At the PBE0-D3(BJ) level, the gas-phase reaction V(iBu)Cl3 → VCl3 + iBu shows a reactant V-C distance to the leaving group of 1.971 Å, a total WMBO to the leaving ligand of 0.89, a compliance-based force constant of the bond that breaks of 218 N/m, a q_Bader(LG), reactant (LG = leaving group) of -0.14 e and a vertical bond dissociation energy, electronic energy only of 224 kJ/mol.